DFT results

FeRh2Ge [I4/mmm], (100) surface, 7.9 Å film
functional: PBEsol
density of states within about 0.2 eV of the Fermi level: 0.896 states/eV per atom
spin polarisation near the Fermi level: -32.97 %
largest spin moment on one atom: 3.229 μB

NaCl-type americium phosphide, (110) facet, 6.0 Å slab
functional: r2SCAN
net moment: 3.02 μB/atom

CrSi2 [Fddd], (010) surface, 9.5 Å film
functional: PBEsol
largest spin moment on one atom: 1.268 μB

Ag3Cu [R-3m], (11-20) facet, 7.0 Å slab
functional: EAM (force field)
surface energy: 1.03 J/m2